Simulation summary

* C18H32CdN6O8 (space group C2): r2SCAN+rVV10 shifted to the HSE06 gap refractive index at 32° from [001] at a wavelength of 589 nm 1.57, refractive index at 589 nm for light polarized at 50° to a 1.58, index of refraction along b at a wavelength of 589 nm 1.62
* Rb2AsBr5 (space group I4mm): r2SCAN+rVV10 shifted to the HSE06 gap RI at 589 nm (polarization ⊥ c) 2.16, refractive index n in the crystallographic c direction at λ = 589 nm 1.86
* LiVTeO6 (space group P-31c): r2SCAN shifted to the HSE06 gap RI at 589 nm (polarization ⊥ c) 2.46, refractive index n in the crystallographic c direction at λ = 589 nm 2.20
* LiHSeO3 (space group P2_12_12_1): r2SCAN shifted to the HSE06 gap refractive index for 589 nm light polarised parallel to the a-axis 1.64, index of refraction along b at a wavelength of 589 nm 1.74, refractive index n in the crystallographic c direction at λ = 589 nm 1.77
* K2PdBr5 (space group I4mm): r2SCAN+rVV10 shifted to the HSE06 gap RI at 589 nm (polarization ⊥ c) 2.95, refractive index n in the crystallographic c direction at λ = 589 nm 2.39
* RbYbCl3 (space group P63/mmc): r2SCAN+rVV10 shifted to the HSE06 gap RI at 589 nm (polarization ⊥ c) 1.69, refractive index n in the crystallographic c direction at λ = 589 nm 1.96
* PdSe6Cl2 (space group P2_1/c): r2SCAN+rVV10 shifted to the HSE06 gap refractive index at 589 nm for light polarized at 8° to a 2.60, refractive index approximately perpendicular to (001) at a wavelength of 589 nm 3.11, index of refraction along b at a wavelength of 589 nm 3.56
* ZnTe (space group P42/mnm): r2SCAN shifted to the HSE06 gap with spin–orbit coupling RI at 589 nm (polarization ⊥ c) 2.98, refractive index n in the crystallographic c direction at λ = 589 nm 2.94; vs observed: ZnTe (zincblende, F-43m): refractive index 2.71 (single crystal, at 5100 nm, wedge exit angles), refractive index 2.72 (at 2870 nm)
* Na3In3SnS8 (space group R-3m): r2SCAN shifted to the HSE06 gap RI at 589 nm (polarization ⊥ c) 2.50, refractive index n in the crystallographic c direction at λ = 589 nm 2.35
* Ag2SeF6 (space group C2/m): r2SCAN shifted to the HSE06 gap index of refraction along b at a wavelength of 589 nm 1.86, refractive index at 589 nm for light polarized at 13° to a 1.86, refractive index at 11° from [001] at a wavelength of 589 nm 1.90
* Li7Sr2CuN4 (space group Imm2): r2SCAN shifted to the HSE06 gap refractive index for 589 nm light polarised parallel to the a-axis 2.63, index of refraction along b at a wavelength of 589 nm 2.48, refractive index n in the crystallographic c direction at λ = 589 nm 2.61
* C11H12N4S2 (space group P-1): r2SCAN+rVV10 shifted to the HSE06 gap refractive index at 46° from [001] at a wavelength of 589 nm 1.61, refractive index at 589 nm for light polarized at 36° to a 2.01, real part of the refractive index at 589 nm with the electric field 43° off the b axis 2.56
* CsPOS2 (space group Immm): r2SCAN+rVV10 shifted to the HSE06 gap refractive index for 589 nm light polarised parallel to the a-axis 2.01, index of refraction along b at a wavelength of 589 nm 1.81, refractive index n in the crystallographic c direction at λ = 589 nm 1.69
* huntite-type ErAl3(BO3)4: r2SCAN shifted to the HSE06 gap RI at 589 nm (polarization ⊥ c) 1.75, refractive index n in the crystallographic c direction at λ = 589 nm 1.69
* Ba2WS5 (space group I4mm): r2SCAN+rVV10 shifted to the HSE06 gap RI at 589 nm (polarization ⊥ c) 3.24, refractive index n in the crystallographic c direction at λ = 589 nm 2.81
* Ti(NO3)4 (space group P2_1/c): r2SCAN+rVV10 shifted to the HSE06 gap index of refraction along b at a wavelength of 589 nm 1.79, refractive index at 4° from [001] at a wavelength of 589 nm 1.80, refractive index n for 589 nm light polarised nearly normal to the b–c plane 1.83
* Rb3H2(BH4) (space group Cmc2_1): r2SCAN shifted to the HSE06 gap refractive index for 589 nm light polarised parallel to the a-axis 1.58, index of refraction along b at a wavelength of 589 nm 1.59, refractive index n in the crystallographic c direction at λ = 589 nm 1.59
* CsRbMgPb (space group P21/m): r2SCAN shifted to the HSE06 gap with spin–orbit coupling refractive index at 589 nm for light polarized at 52° to a 2.89, index of refraction along b at a wavelength of 589 nm 2.90, refractive index at 37° from [001] at a wavelength of 589 nm 2.37
* ScNb6Cl18 (space group R-3): r2SCAN+rVV10 shifted to the HSE06 gap RI at 589 nm (polarization ⊥ c) 2.64, refractive index n in the crystallographic c direction at λ = 589 nm 2.65
* Cu2TeCl6 (space group R-3): r2SCAN shifted to the HSE06 gap with spin–orbit coupling RI at 589 nm (polarization ⊥ c) 2.87, refractive index n in the crystallographic c direction at λ = 589 nm 2.42
* K3CaHP2O8 (space group C2/m): r2SCAN shifted to the HSE06 gap refractive index at 9° from [001] at a wavelength of 589 nm 1.57, index of refraction along b at a wavelength of 589 nm 1.58, refractive index n for 589 nm light polarised nearly normal to the b–c plane 1.60; vs observed: K3CaHP2O8 (phase not stated): refractive index 1.538 (at 589 nm, least principal value)
* BaGaTaO5 (space group C2/c): r2SCAN shifted to the HSE06 gap refractive index for 589 nm light polarised parallel to the a-axis 1.97, index of refraction along b at a wavelength of 589 nm 1.98, index of refraction at 589 nm for light polarized perpendicular to the ab-plane 1.99
* LiBa2TcN4 (space group P2_1/m): r2SCAN shifted to the HSE06 gap index of refraction along b at a wavelength of 589 nm 2.57, refractive index at 589 nm for light polarized at 5° to a 2.61, refractive index approximately perpendicular to (001) at a wavelength of 589 nm 2.65
* Rb3Ag2Cl5 (space group Immm): r2SCAN+rVV10 shifted to the HSE06 gap refractive index for 589 nm light polarised parallel to the a-axis 1.74, index of refraction along b at a wavelength of 589 nm 1.79, refractive index n in the crystallographic c direction at λ = 589 nm 1.78